rVV10 predicts that PbGe2SeTe2 (#156) has a formation energy of -0.3 eV/atom.
DFT-LDA gives CdZnO2 (#26) a V/N of 13 Å^3/atom.